Calculated properties

Calculations on a neutral Ga-on-Ir antisite in BaIrPtGa2 (space group P4/nmm) (30-atom cell) with HSEsol yield a density of states within about 0.4 eV of the Fermi level of 0.396 states/eV per atom.
With GGA-PBEsol, we obtain for RuRh5Al6 (space group Immm) a density of states within about 0.4 eV of the Fermi level of 0.183 states/eV per atom, a shear modulus (Hill average) of 122.7 GPa, a Young's modulus (Hill average) of 309.3 GPa, a Poisson's ratio (Hill average) of 0.260, a longitudinal speed of sound in a polycrystal of 6.790 km/s and a transverse speed of sound in a polycrystal of 3.865 km/s.
With HISS, we obtain for a substitutional As impurity at the Ru site (As_Ru) in B2 AlRu (1-in-16 replacement) a density of states within about 0.4 eV of the Fermi level of 0.307 states/eV per atom.
With r²SCAN, we obtain for a neutral Te vacancy in La4As2TeS (space group Imma) (32-atom cell) a density of states within about 0.4 eV of the Fermi level of 0.478 states/eV per atom.
With r²SCAN, we obtain for Cr3W (space group P4/mmm) (remark: doubtful) a density of states within about 0.4 eV of the Fermi level of 0.269 states/eV per atom, a spin polarisation near the Fermi level of -19.99 % and a largest spin moment on one atom of 2.537 μB.
Calculations on a substitutional I impurity at the S site (I_S) in Sc4PSe2S (space group P2/m) (1-in-4 replacement) with GGA-PBEsol yield a density of states within about 0.4 eV of the Fermi level of 0.479 states/eV per atom.
Calculations on CuRhZrSi2 (space group F222) with LDA yield a density of states within about 0.4 eV of the Fermi level of 0.494 states/eV per atom.
Calculations on Ge substituting for S in famatinite Cu3SbS4 (space group I-42m) (1 in 16) with LDA yield a density of states within about 0.4 eV of the Fermi level of 0.319 states/eV per atom.